Computed values

compound, space group, functional, formation energy [eV/atom]
SnHfS2Te2, Pm, PBE+D3(BJ), -0.75
GaAl2B2N5, R3m, SevenNet-l3i5 (machine-learned potential), -0.82
Ta2WMoP4, #156, DFT-PBEsol, -0.81
TaNb3Bi4, Pmm2, DFT-PBE, 0.37
Zn4SSeTe2, #8, DFT-PBE, -0.59
B2 NbRu, Pm-3m, DFT-PBEsol, -0.11
Sn3Ge4Si3, Cm, PET-MAD-S 1.6 (machine-learned potential), 0.09
MgPbSSe, #156, DFT-PBEsol, -0.76